Computed values

Compound, Case, Theory, Remark, ΔBE(Ni 2p3/2) vs. the substrate peak [eV]
pristine nickel (111) substrate, "surface Ni atom (bonded to 9 Ni, and to N of the adsorbate; 0.1 Å above the adsorbate-free surface's top heavy atom; one of 3 alike) beside the adsorbed product of the step Ti(NMe2)4 → Ti(NMe2)3* + NMe2*, 1.20 nm⁻² coverage", PBEsol ΔSCF on r2SCAN+rVV10 geometries, "its lab check passed, but had no case like this; the product may have lower forms; about the mean of a spin-split line", 0.05